Simulation summary

DFT-r2SCAN gives tetragonal SnTiPb2O6 (P4mm) a hole eff. mass (directional harmonic avg.) of 0.702 m₀.
In the lab, HgS (alpha, P3121) at ambient pressure shows a density of 8.1 g/cm³ (298 K). In the lab, HgS (cinnabar, P3121) at ambient pressure shows a = 4.14, c = 9.49 Å. DFT-PBEsol gives trigonal HgS (mercury(II) sulfide) (P3121) (at 1 GPa) a lattice constant a of 3.856 Å, a unit-cell edge length c of 9.456 Å, a density of 9.519 g/cm3, an average nearest-neighbour interatomic distance of 2.659 Å, a shortest Hg–neighbor distance in the first coordination shell of 2.659 Å and a longest Hg bond length in the first coordination shell of 2.837 Å.
PBE+D3(BJ) predicts that rhombohedral GaInSe2 (R3m) (+3.6% uniaxial strain along [11-20], other dimensions held) has an average nearest-neighbour interatomic distance of 2.576 Å, a shortest Ga–neighbor distance in the first coordination shell of 2.521 Å and a longest Ga bond length in the first coordination shell of 2.625 Å.
DFT-PBE predicts that TiNbO4 (Cmmm) has an atomic volume of 11.4 Å³/atom.